Computed values

Calculations on the surface reaction Sc(CH₃CH(CH₂)CH₃)Br₂(ads) → ScBr₂(ads) + CH₃CH(CH₂)CH₃(ads) on Al₃Sc(111) with mixed Al/Sc termination with harmonic transition-state theory on optB88-vdW//rev-vdW-DF2 (remark: the same calculation in rev-vdW-DF2 missed its lab check on barriers) yield a base-10 logarithm of the forward reaction rate constant in s⁻¹ at 200 °C of 7.8, a base-10 logarithm of the forward reaction rate constant in s⁻¹ at 300 °C of 8.5, a base-10 logarithm of the forward reaction rate constant in s⁻¹ at 400 °C of 9.0 and a log₁₀(k_−1/s⁻¹), reverse step, per site with θ = 1 for each reacting adsorbate, T = 300 °C of 10.8.
Calculations on the etch step (*O)3SnF + HCl(g) → (*O)2SnClF···*OH (HCl adding across the Sn-O back bond; Sn in place of the reacting Si atom) on (101)-oriented α-cristobalite SiO₂ with 4.9 single surface silanol groups per square nanometer (in-plane cell area of 1.63 nm²) with transition-state theory on r2SCAN+rVV10 (remark: this method missed its lab check on barriers) yield a log₁₀ of the barrier-crossing rate (s⁻¹ per free site) from the gas phase at 600 °C and 1 Torr of 4.1, a log10 of the rate constant in s⁻¹ for reaction from the adsorbed state at 25 °C of 9.2, a log10 of the rate constant in s⁻¹ for reaction from the adsorbed state at 250 °C of 10.4 and a log10 of the rate constant in s⁻¹ for reaction from the adsorbed state at 600 °C of 11.1.
With harmonic transition-state theory on RPBE//rev-vdW-DF2, we obtain for the reaction CHCHCHCHC* → CHCHCHC* + CH* on Ir(111) a base-10 logarithm of the forward reaction rate constant in s⁻¹ at 200 °C of 2.8, a base-10 logarithm of the forward reaction rate constant in s⁻¹ at 300 °C of 4.7, a base-10 logarithm of the forward reaction rate constant in s⁻¹ at 400 °C of 6.0 and a log₁₀(k_−1/s⁻¹), reverse step, per site with θ = 1 for each reacting adsorbate, T = 300 °C of 3.3.
Calculations on V_O near the interface of orthorhombic Hf₀.₅Zr₀.₅O₂ with its (100) face on amorphous Al₂O₃ (0.0 Å into the amorphous Al2O3 from interface 1, total charge 0, reaction: among the atoms of the O vacancy + H2, a step that breaks Al-H and Al-H and forms Zr-H and Hf-H) with RPBE (remark: one path at one site in one model; the products have a lower arrangement; not checked against measurements) yield an energy of the final state relative to the initial state of 0.21 eV.
With LAK on r2SCAN geometries, we obtain for a Zn atom (bonded to 4 O; 3.56 Å from the defect) at an O vacancy holding one H (charge -1; as H on metal; the missing O was bonded to 2 In, 1 Ga and 1 Zn; nearest metals Zn at 1.9 Å, Ga at 2.0 Å, In at 2.6 Å, In at 2.8 Å and Ga at 3.2 Å) in amorphous InGaZnO₄ with a low mass density of 5.53 g cm⁻³ (remark: such values missed their lab check; a learned potential made the glass; metals trap two of the electrons, and in HSE06 such forms are almost never as stable as charge +1) a ⁶⁷Zn quadrupole coupling constant (C_Q) of 21.5 MHz.
With r2SCAN+rVV10, we obtain for lead-doped ZrO₂, monoclinic P21/c polymorph, 6.25% cation-site substitution, 3.12% of O sites vacant as compensation (fully relaxed, single Zr₃₀Pb₂O₆₂ SQS) (remark: not checked against measurements) a Hill-averaged bulk modulus of 176 GPa and an isotropic aggregate shear modulus, (GV + GR)/2 of 78 GPa.
With r2SCAN on r2SCAN+rVV10 geometries, we obtain for the 2H polytype of WS₂ (P63/mmc) with tantalum replacing 12.5% of the tungsten (2.3×10²¹ dopant atoms per cm³) (charge-neutral periodic doped supercell of the layered bulk, at the pristine r2SCAN+rVV10 lattice parameters) (remark: not checked against measurements) a spin-orbit-induced change in the band-filling energy Ev − EF of the undoped host at equivalent rigid-band hole doping of -0.058 eV.
Calculations on Cu in place of one Si atom in the top plane of the Si-terminated hexagonal MoSi2(10-11) surface with RPBE on rescaled rev-vdW-DF2 geometries (remark: the same calculation in rev-vdW-DF2 missed its lab check on pure metals) yield a reaction energy ΔE for host + Cu(s) → Cu-substituted host + Si(s) of 1.03 eV and a segregation energy E_seg with respect to the same type of site at a depth of 4.5 Å (negative if this site is favoured) of -0.10 eV.